Calculated properties

| Compound | Space group | Functional | Remark | Result |
|---|---|---|---|---|
| UO2(ClO4)2 | P-1 | r2SCAN+rVV10 | - | ΔE_f -0.9 eV/atom |
| orthorhombic C6Rb5 | C2221 | HSE06 | - | computed band gap 0.0 eV |
| triclinic As7FNd8O31Po | P1 | HSE06 | 4f levels left out | computed band gap 5.5 eV |
| Cs2Hg2I4Br2·H2O | Pc | HSE06 | - | computed E_g^dir 2.86 eV; computed E_gap with SO coupling 2.63 eV |